Task: estimate the r²SCAN+rVV10 result for SnTaTe2 in P-6m2.
Answer: heat of formation -0.22 eV atom⁻¹

Q: What does r²SCAN give for Mn3Fe3Ga2 in Pmmm?
A: The heat of formation is -0.11 eV atom⁻¹.

Task: estimate the r²SCAN result for BaScGa2 in P4/mmm.
Answer: heat of formation -0.50 eV atom⁻¹

Q: What does r²SCAN give for Ti6Co2Ir in Immm?
A: The heat of formation is -0.38 eV atom⁻¹.

Q: What does r²SCAN give for Na2RuOsO6 in P2_1/c?
A: The heat of formation is -1.42 eV atom⁻¹.

Task: estimate the r²SCAN+U+rVV10 result for TlHoCoCl6 in P312.
Answer: heat of formation -1.75 eV atom⁻¹

Q: What does r²SCAN give for Sr2AuGa4Al3 in P-4m2?
A: The heat of formation is -0.46 eV atom⁻¹.

Task: estimate the r²SCAN result for CaAu4ZnAl2 in R-3m.
Answer: heat of formation -0.47 eV atom⁻¹

Task: estimate the r²SCAN+rVV10 result for RbHgF in P4/nmm.
Answer: heat of formation -1.84 eV atom⁻¹

Task: estimate the r²SCAN result for Ba2Cu15Zn2 in R-3m.
Answer: heat of formation 0.02 eV atom⁻¹

Q: What does r²SCAN give for Y2Pd4Au3 in C2/m?
A: The heat of formation is -0.71 eV atom⁻¹.

Task: estimate the r²SCAN result for Cs2NaCaF6 in Fm-3m.
Answer: heat of formation -3.00 eV atom⁻¹

Task: estimate the r²SCAN result for Zr2NiPt in Amm2.
Answer: heat of formation -0.82 eV atom⁻¹

Q: What does r²SCAN+rVV10 give for Ga2Te2IBr in Cm?
A: The heat of formation is -0.53 eV atom⁻¹.

Task: estimate the r²SCAN result for Sc3Ru4Sn in R-3m.
Answer: heat of formation -0.55 eV atom⁻¹

Q: What does r²SCAN give for Ca2TeO5 in P2_1/c?
A: The heat of formation is -2.38 eV atom⁻¹.

Task: estimate the r²SCAN result for tetragonal rubidium dihydrogen phosphate.
Answer: heat of formation -1.95 eV atom⁻¹
When it is measured, the formation enthalpy is -1569.7 kJ/mol, or -2.0336 eV/atom (298 K).

Q: What does r²SCAN give for Y5Pt6 in Cmmm?
A: The heat of formation is -1.27 eV atom⁻¹.

Task: estimate the r²SCAN+U result for LiVF4 in P2_1/c.
Answer: heat of formation -3.21 eV atom⁻¹

Q: What does r²SCAN+U give for Na2Mn2O3 in P43212?
A: The heat of formation is -1.79 eV atom⁻¹.

Q: What does r²SCAN+rVV10 give for Ta3SeBr7 in P3m1?
A: The heat of formation is -1.05 eV atom⁻¹.

Q: What does r²SCAN+U give for AmMoO4 in C2/c?
A: The heat of formation is -2.64 eV atom⁻¹.

Q: What does r²SCAN+rVV10 give for NaMg2AlTe4 in Pmn21?
A: The heat of formation is -0.90 eV atom⁻¹.

Task: estimate the r²SCAN result for La3Mg3Ir2In in P-62m.
Answer: heat of formation -0.55 eV atom⁻¹